Crystal; Symmetry; Case; Theory; Remark; Result
HgSnS; Cmcm; at 1 GPa; rev-vdW-DF2; -; DOS near E_F (about ±0.2 eV) 0.108 states/eV per atom
GaIn5As2Sb4; Pm; +1% strain along [010], no Poisson relaxation; GGA-PBEsol; -; calculated E_gap 0.0 eV
BiCd2AcO6; R3; ordered, space group R3, 62% unlike pairs; HSE; -; V/N 15 Å^3/atom
IrNiSi; P4/nmm; -; WC; -; calculated E_gap 0.0 eV
skippenite (Bi2Se2Te); -; -; r2SCAN+D3(BJ); -; m_e* 0.15 m₀
MnMg5S6; C2/m; -; revTPSS; -; magnetization M 0.4 Bohr magnetons per atom
Ti4MgCaO10; Amm2; +1% strain along [001], no Poisson relaxation; DD-r2SCANH; -; calculated E_gap 6.1 eV
Ni5Nb2Ta2; Immm; -; HSE12; -; calculated E_gap 0.0 eV
ordered Sc0.75In0.25N; Pm-3m; +1% (001) biaxial strain; LAK; -; calculated E_gap 1.1 eV
TaLa2LiO6; P21/c; external pressure of 6 GPa; r2SCAN+D3(BJ)-ATM; doubtful; harmonic average of the effective mass of holes over crystal directions 1.422 m₀
CrRbTe2O8; P-3; -; CHGNet 0.3.0 (machine-learned potential); without LO-TO splitting; maximum zone-center phonon frequency (no LO-TO splitting) 774 cm⁻¹
Cu9Ni; Cm; -3% axial strain in the [001] direction; MACE-MPA-0 (machine-learned potential); -; "E_strained − E_unstrained 3.729 meV per atom; σ_uniaxial (tensile > 0) -3.175 GPa"